{"formula": "Pt", "sg": "Fm-3m", "case": "free-standing 1.81 nm thick (111) film, 8 atomic layers", "xc": "r2SCAN on rescaled PBEsol geometries", "remark": "this method missed its lab check on elements' work functions", "work function [eV]": 5.76}
{"formula": "the reaction Ni(CH2CHCH2)(Cp)* → Ni(CH2CCH2)(Cp)* + H* on Ni-terminated δ-Ni2Si(100) (axes b < a < c)", "xc": "optB88-vdW//rev-vdW-DF2", "remark": "the same calculation in rev-vdW-DF2 missed its lab check; the barrier may be too low, as DFT didn't follow the whole path; DFT didn't follow the whole path", "activation barrier from the adsorbed reactant [eV]": 1.65, "energy of the transition state relative to the gas-phase reactant [eV]": -1.45}
{"formula": "anatase TiO2 with 2 Al for Ti and 2 Sb for Ti in 8 formula units", "case": "lowest arrangement found, stress-free, space group C2/m, the ideal anatase cell's axes a ≤ b, single domain at 0 K and fixed strain", "xc": "r2SCAN+rVV10 with PBEsol's Born charges and ε∞", "remark": "this method missed its lab check", "mean static permittivity": 22.2, "static permittivity along a": 22.7, "static permittivity along b": 30.5, "static permittivity along c": 13.3}
{"formula": "amorphous indium-zinc oxide (1:3 In:Zn)", "case": "Zn atom (neighbours O at 1.91, 1.92 and 2.00 Å; nearest metal Zn at 3.00 Å; 2.01 Å from the defect) at an O vacancy (charge +1; the missing O was bonded to 1 In and 3 Zn; nearest metals Zn at 1.9 Å, Zn at 2.0 Å, Zn at 2.4 Å, In at 2.6 Å and Zn at 3.1 Å)", "xc": "HSE06 on r2SCAN geometries", "remark": "a learned potential made the glass; it may ionize in a larger cell; this form is never the stable one in HSE06", "net s spin on the atom (in its PAW sphere) [electrons]": 0.034, "net p spin on the atom (in its PAW sphere) [electrons]": 0.036, "net d spin on the atom (in its PAW sphere) [electrons]": 0.006}
{"formula": "O interstitial in amorphous In-Ga-Zn-O (In:Ga:Zn = 2:3:1)", "case": "at a site where it rests at charge 0 as a peroxide ion, with O bonded to Ga at 1.94 Å, In at 2.12 Å, and O bonded to Ga at 2.00 Å, In at 2.61 Å", "xc": "hybrid DFT (HSE06)", "remark": "a learned potential made the glass; not checked against measurements, and a related check on crystals missed; the RPA puts such levels lower in energy; one site in one model; includes a lasting rearrangement of the glass", "transition level below conduction band (0/-2) [eV]": 1.48}
{"formula": "polar orthorhombic (Pca21) HfO2 with Zr on 50% of the cation sites, with the dopants filling adjacent cation planes in turn, normal to the polar phase's a axis", "case": "stress-free, Hf16Zr16O64 cell", "xc": "DFT (r2SCAN)", "remark": "not checked against measurements", "Hill bulk modulus [GPa]": 214, "Hill shear modulus [GPa]": 113}
{"formula": "diamond cubic silicon", "case": "H_i, net spin 0 μB at charge +1 and 1 μB at charge 0", "xc": "DD-r2SCAN", "remark": "one charge is never the lowest (negative U); such values missed their lab check", "emission width at 0 K (electron capture at charge +1) [eV]": 0.09, "emission width at 0 K (hole capture at charge 0) [eV]": 0.10}
{"formula": "ditungsten carbide", "sg": "P-31m", "case": "Co solute, rich limits set by the pure elements or spontaneous vacancies, ignoring other compounds", "xc": "RPBE on r2SCAN geometries", "remark": "the same calculation in r2SCAN missed its lab check; this route is in doubt", "equilibrium activation energy of diffusion by W vacancies, from its most stable site (W-rich) [eV]": 3.78, "equilibrium activation energy of diffusion by W vacancies, from its most stable site (C-rich) [eV]": 3.73}